DFT results

Task: estimate the rev-vdW-DF2 result for AsS3F (Pc, monoclinic) (remark: doubtful: it relaxed to a cell whose proportions differ from the given one's by over 8%).
Answer: theoretical band gap 0.62 eV

Task: estimate the DFT-HSE06 result for Ca2PdAu3In2 (P3m1) (-1% biaxial strain in the (0001) plane).
Answer: theoretical band gap 0.00 eV

Q: What does DFT-HSE06 give for kesterite Cu2ZnSiS4 (I-4, tetragonal)?
A: The theoretical band gap is 2.98 eV.
As measured, Cu2ZnSiS4 (α) has a band gap of 3.0 eV (approximate value).

Task: estimate the HSE06+D3(BJ) result for C6Br4F8N2O6 (P-1, triclinic).
Answer: theoretical band gap 4.83 eV

Task: estimate the r2SCAN+D3(BJ) result for C4H12Br6O4Ta2 (P-1) (-4.5% biaxial strain in the (001) plane, other dimensions held).
Answer: theoretical band gap 2.80 eV

Task: estimate the DFT-r2SCAN result for PdCu8 (I4/mmm) (+2.4% uniaxial strain along [001], other dimensions held).
Answer: theoretical band gap 0.00 eV

Task: estimate the DFT-r2SCAN result for InGa6As5Bi2 (Imm2, orthorhombic) (+2.25% biaxial strain in the (001) plane).
Answer: theoretical band gap 0.00 eV

Q: What does HSE12s give for MgZr3Ir2NiIn2 (Amm2, orthorhombic)?
A: The theoretical band gap is 0.00 eV.

Q: What does LAK give for Sr2Au3AlGe4 (P-4m2) (+0.8% uniaxial strain along [001])?
A: The theoretical band gap is 0.00 eV.

Task: estimate the r2SCANh result for ordered Cd0.2Mg0.8S0.6Te0.4 (Imm2, orthorhombic).
Answer: theoretical band gap 2.51 eV

Q: What does r2SCAN+rVV10 give for LuCoGaO4 (Cm, monoclinic) (at 6 GPa)?
A: The theoretical band gap is 1.20 eV.

Q: What does PBEsol+SOC give for CaPt6B2 (P6/mmm) (at 1.5 GPa)?
A: The theoretical band gap is 0.00 eV.